Calculations on the 119Sn Mössbauer resonance in Br7In2KSn2 (Imm2, No. 44) with r2SCAN+rVV10 yield a δIS (Sn, rel. to CaSnO3 or SnO2) of 3.78 mm/s, a tin quadrupole splitting Δ of 0.75 mm/s, a tin electric field gradient (Vzz) of -8.37 ×10²¹ V/m² and an EFG asymmetry (Sn) of 0.72.

Calculations on the 119Sn Mössbauer resonance in O6SnTl8 (R-3, No. 148) with r2SCAN+rVV10 yield a δIS (Sn, rel. to CaSnO3 or SnO2) of 0.33 mm/s, a tin quadrupole splitting Δ of 0.36 mm/s, a tin electric field gradient (Vzz) of -4.35 ×10²¹ V/m² and an EFG asymmetry (Sn) of 0.00.